* NdGa2(10-12) (P6/mmm) grown on barium hydride chloride (001) (P4/nmm): r2SCAN+rVV10 shortest interatomic distance across the interface 2.84 angstrom, potential step due to the interface dipole 0.88 eV
* niobium-tin(110) (Pm-3n) grown on gadolinium aluminate (001) (Pnma): r2SCAN+rVV10 shortest interatomic distance across the interface 2.01 angstrom, potential step due to the interface dipole 0.28 eV
* hafnium(0001) (P6_3/mmc) grown on bismuth selenide (0001) (R-3m): r2SCAN+rVV10 shortest interatomic distance across the interface 2.60 angstrom, potential step due to the interface dipole -0.58 eV
* thorium monotelluride (110) (Pm-3m) grown on lanthanum yttrium oxide (110) (Pnma): r2SCAN+rVV10 shortest interatomic distance across the interface 2.22 angstrom, potential step due to the interface dipole 1.97 eV
* Ti5Si4(100) (P4_12_12) grown on indium nitride (10-10) (P6_3mc): r2SCAN+rVV10 shortest interatomic distance across the interface 1.82 angstrom, potential step due to the interface dipole -0.61 eV
* LiTl(110) (Pm-3m) grown on copper indium telluride (110) (I-42d): r2SCAN+rVV10 shortest interatomic distance across the interface 2.69 angstrom, potential step due to the interface dipole -0.89 eV
* P4/nmm SnO(001) on Fd-3m C(100): r2SCAN+rVV10 shortest interatomic distance across the interface 2.17 angstrom
* palladium(100) (Fm-3m) grown on Ba2ZnN2(001) (I4/mmm): r2SCAN+rVV10 shortest interatomic distance across the interface 2.09 angstrom, potential step due to the interface dipole 3.35 eV
* Bi4Se3(0001) (R-3m) grown on BaPdS2(110) (Cmcm): r2SCAN+rVV10 shortest interatomic distance across the interface 3.28 angstrom, potential step due to the interface dipole 0.96 eV
* P63/mmc NiAs(10-10) on C2/c Y2SiO5(11-1): r2SCAN+rVV10 shortest interatomic distance across the interface 1.82 angstrom, potential step due to the interface dipole 1.73 eV
* Pd7Se2(001) (P2_1/c) grown on calcium stannate (010) (Pnma): r2SCAN+rVV10 shortest interatomic distance across the interface 2.14 angstrom, potential step due to the interface dipole -0.37 eV
* BaPd(010) (Cmcm) grown on lanthanum yttrium oxide (100) (Pnma): r2SCAN+rVV10 shortest interatomic distance across the interface 2.55 angstrom, potential step due to the interface dipole -0.26 eV